We ran DFT-HSE06 on orthorhombic Ba$_{2}$SnWS$_{6}$ in No. 31 and found that its calculated E$_{g}$ is 0.78 eV.

We ran GW (G0W0@PBEsol) on In2PbF4 in I4/mmm and found that its calculated lowest direct band-gap energy E$_{dir}$ is 3.244 eV and its median optical transition energy is 5.349 eV.